A neutral Ni vacancy in SrMoNiP2 (I-4m2) (25-atom cell) was studied in r²SCAN, where its average outward relaxation of the first-neighbor shell around the defect equals 0.118 Å and its maximum change in position of a host atom equals 0.121 Å.
Within PET-OMat-S (machine-learned potential), a neutral vacant barium site (VBa) in BaZnCl₄ (No. 60) (24-atom supercell, elemental reference states) is found to have a formation energy E_f of 9.91 eV.
The (001) surface plane of NbNiB₂ (No. 62) (12.2 Å thick film) was studied in HSE12, where its near-Fermi-level density of states (DOS, window half-width ≈ 0.2 eV) equals 0.322 states/eV per atom.
A neutral As vacancy in Ga6N2P3As (P3m1) (48-atom cell, from the pure elements) was studied in LDA (remark: doubtful: it includes the strain energy of another functional's geometry), where its formation energy E_f equals 2.30 eV.
A neutral Sn vacancy in SnSi4C (Imm2) (30-atom cell, from the pure elements) was studied in r²SCAN, where its formation energy E_f equals 0.84 eV.
Neutral antisite indium on the palladium sublattice (InPd) in HfPd₂In (No. 123) (simulation box of 32 atoms) was studied in HSE, where its near-Fermi-level density of states (DOS, window half-width ≈ 0.4 eV) equals 0.287 states/eV per atom.
An erbium dopant on a titanium site (ErTi) in B2 TiRu (1/16 substitution) was studied in r²SCAN (remark: doubtful: it includes the strain energy of another functional's geometry), where its substitution energy equals 2.16 eV.
Within GGA-PBEsol, Cu₄Al₂InGaO₈ (No. 12) is found to have an effective mass of electrons of 0.56 m₀.
Ti₃Ta₃C₄Si₂ (No. 164) was studied in r2SCAN+SOC, where its near-Fermi-level density of states (DOS, window half-width ≈ 0.4 eV) equals 0.328 states/eV per atom.
Within HSEsol, the (11-20) surface of Zr4Sb2AsP (P-3m1) (9.6 Å film) (remark: doubtful: it includes the strain energy of another functional's geometry) is found to have a surface energy per unit area of 1.73 J/m^2.
VRuCoGa (F-43m) was studied in GGA-PBEsol (remark: without LO-TO splitting), where its ω_max(Γ) equals 239 cm^-1.
Within r²SCAN, the (100) surface plane of Ag₇In₃ (No. 12) (7.3 Å thick film) is found to have an average distance from each atom to its closest neighbor of 2.907 Å, a film thickness (nucleus to nucleus) of 6.121 Å and a shortest interatomic distance d_min of 2.836 Å.